Simulation summary

According to r2SCAN+rVV10 and r2SCAN, SiH (P-3m1) has a mean longitudinal polar phonon of 72 meV.

At the r²SCAN level, Ag$_5$(PO$_4$)Se (P4/nmm) shows a mean longitudinal polar phonon of 24 meV.

According to r²SCAN, YN (P6$_3$/mmc) has a mean longitudinal polar phonon of 63 meV.

At the r2SCAN+rVV10 and r2SCAN level, YMgScSe$_4$ (Imma) shows a mean longitudinal polar phonon of 34 meV.

At the r²SCAN level, CsVO$_3$ (Pbcm) shows a mean longitudinal polar phonon of 33 meV.

At the r²SCAN level, NaNbO2 (P63/mmc) shows a mean longitudinal polar phonon of 61 meV.

According to r²SCAN, B$_2$AsP (I$\bar{4}$2d) has a mean longitudinal polar phonon of 85 meV.

According to r²SCAN, MgTeO$_3$ (Pnma) has a mean longitudinal polar phonon of 64 meV.

At the r2SCAN+rVV10 and r2SCAN level, Y3Au3Bi4 (I-43d) shows a mean longitudinal polar phonon of 14 meV.

According to r2SCAN+rVV10 and r2SCAN, BaSiP$_2$ (I$\bar{4}$2d) has a mean longitudinal polar phonon of 31 meV.

At the r²SCAN level, CaHf$_2$WO$_8$ (Cmmm) shows a mean longitudinal polar phonon of 77 meV.

According to r²SCAN, Si(SeO$_3$)$_2$ (P2$_1$/c) has a mean longitudinal polar phonon of 84 meV.

At the r²SCAN level, NaBa$_4$B$_3$N$_6$ (Im$\bar{3}$m) shows a mean longitudinal polar phonon of 44 meV.

At the r²SCAN level, Cu3VTe3Se (R3m) shows a mean longitudinal polar phonon of 16 meV.

According to r²SCAN, YHSe (P$\bar{6}$m2) has a mean longitudinal polar phonon of 51 meV.

At the r²SCAN level, Zn2WMoN4 (P-6m2) shows a mean longitudinal polar phonon of 31 meV.

At the r²SCAN level, Sr2Zn2O2TeSe (P3m1) shows a mean longitudinal polar phonon of 34 meV.

According to r2SCAN+rVV10 and r2SCAN, AgBi2SbS6 (R3) has a mean longitudinal polar phonon of 26 meV.

According to r²SCAN, YBi$_2$O$_4$Cl (P4/mmm) has a mean longitudinal polar phonon of 48 meV.

At the r²SCAN level, YCuSc$_4$S$_8$ (R3m) shows a mean longitudinal polar phonon of 43 meV.

According to r²SCAN, CaLaMgNbO$_6$ (Cm) has a mean longitudinal polar phonon of 66 meV.

According to r²SCAN, half-Heusler TiCoSb (F$\bar{4}$3m) has a mean longitudinal polar phonon of 41 meV.

At the r2SCAN+rVV10 and r2SCAN level, AgAlSnSe$_4$ (I$\bar{4}$) shows a mean longitudinal polar phonon of 25 meV.

According to r²SCAN, half-Heusler TiPtGe (F-43m) has a mean longitudinal polar phonon of 32 meV.

At the r2SCAN+rVV10 and r2SCAN level, CaIn$_2$Se$_4$ (Cccm) shows a mean longitudinal polar phonon of 24 meV.

According to r²SCAN, YCu$_3$S$_3$ (P$\bar{3}$1m) has a mean longitudinal polar phonon of 34 meV.

According to r2SCAN+rVV10 and r2SCAN, ordered Mg$_{0.25}$Cd$_{0.75}$Te (I$\bar{4}$2m) has a mean longitudinal polar phonon of 22 meV.

At the r2SCAN+rVV10 and r2SCAN level, γ-PdCl2 (P21/c) shows a mean longitudinal polar phonon of 36 meV.

At the r2SCAN+rVV10 and r2SCAN level, BaTiS4 (C2/c) shows a mean longitudinal polar phonon of 26 meV.

According to r2SCAN+rVV10 and r2SCAN, Cs2Tb6N2Te7 (C2/m) has a mean longitudinal polar phonon of 23 meV.

According to r²SCAN, ordered Cd$_{0.75}$Zn$_{0.25}$S (P$\bar{4}$3m) has a mean longitudinal polar phonon of 37 meV.

According to r2SCAN+rVV10 and r2SCAN, ordered Sn$_{0.75}$Ge$_{0.25}$Se (Pm) has a mean longitudinal polar phonon of 22 meV.